SrCaAu2In2 (space group No. 164) | DFT-r2SCAN | formation energy -0.73 eV per atom
SnZnSi2O6 (space group No. 146) | r²SCAN+rVV10 | formation energy -2.34 eV per atom
silica (space group No. 180) | MACE-MPA-0 (machine-learned potential) | formation energy -2.97 eV per atom; vs lab value: SiO2 (alpha quartz, P3121): formation enthalpy = -910.94 kJ/mol, or -3.1471 eV/atom
MnAl6Si2 (space group No. 189) | DFT-r2SCAN | formation energy 0.03 eV per atom
ZrVSi (space group No. 189) | DFT-HSE06 (remark: doubtful) | formation energy -0.87 eV per atom
MoPd2 (space group Cmcm) | PET-OMat-S (machine-learned potential) | formation energy -0.10 eV per atom
BaPt2B2 (space group No. 139) | DFT (LDA) | formation energy -0.40 eV per atom
C32H34N2O2Se2 (space group No. 2) | DFT (LDA) (remark: doubtful: it includes the strain energy of another functional's geometry) | formation energy -0.14 eV per atom
BeHg2Zn2Se5 (space group R3m) | PET-OMat-S (machine-learned potential) | formation energy -0.45 eV per atom
La2AsSb (space group No. 74) | OFR2 (remark: doubtful: it includes the strain energy of another functional's geometry) | formation energy -1.55 eV per atom
Lu3S4 (space group No. 12) | PET-OMat-S (machine-learned potential) | formation energy -2.06 eV per atom
BaSrIn2Al2Te8 (space group No. 89) | DFT-r2SCAN | formation energy -1.00 eV per atom